A neutral O vacancy (next to 2 Al, 1 Cu and 1 In) in Cu2InAlO4 (Pmma) (32-atom cell, from the pure elements) was studied in HSE06 (remark: doubtful: it includes the strain energy of another functional's geometry), where its E$_f$ equals 3.93 eV. A neutral As vacancy (site 3 of 3) in In5AlAs6 (P31m) (36-atom cell) was studied in DD-RSH-CAM, where its total spin magnetic moment of the cell equals 1 μ_B and its highest spin magnetic moment among all atomic sites equals 0.042 μ_B. Within r²SCAN+SOC, tungsten replacing niobium (W$_{\mathrm{Nb}}$) in TiNbV$_4$ (F$\bar{4}$3m) (substituted fraction x = 1/4) is found to have a substitution energy of -0.23 eV. Within LDA, a neutral Al vacancy (site 2 of 2) in In3Al3B2N8 (Cmm2) (32-atom cell, from the pure elements) (remark: doubtful: it includes the strain energy of another functional's geometry) is found to have an E$_f$ of 7.98 eV.